orthorhombic CsErCdTe3 (Cmcm)
functional: r2SCAN+rVV10
energy of formation: -1.29 eV/atom

triclinic BaCa3Si10O6N12 (P1)
functional: r²SCAN
energy of formation: -1.99 eV/atom

monoclinic Zn2Ta2O7 (C2/c)
functional: r²SCAN
energy of formation: -2.51 eV/atom

monoclinic MnVO4 (C2/m)
functional: r2SCAN+U
energy of formation: -2.19 eV/atom

cubic Cs2NaCaF6 (Fm-3m)
functional: r²SCAN
energy of formation: -3.00 eV/atom

monoclinic K3Ag2HgF9 (C2/m)
functional: r²SCAN
energy of formation: -2.06 eV/atom

orthorhombic MnCu5Al6 (Immm)
functional: r²SCAN
energy of formation: -0.22 eV/atom

cubic Ho3YN4 (Pm-3m)
functional: r²SCAN
energy of formation: -2.02 eV/atom

monoclinic AgIrF6 (C2/m)
functional: r²SCAN
energy of formation: -1.59 eV/atom

Rb2AgH3 (Fmmm)
functional: r2SCAN+rVV10
energy of formation: -0.13 eV/atom

Bi2AuPuO8 (P-1)
functional: r2SCAN+U
energy of formation: -1.48 eV/atom

monoclinic Tl3Sc2PaS6 (C2/m)
functional: r2SCAN+rVV10
energy of formation: -1.49 eV/atom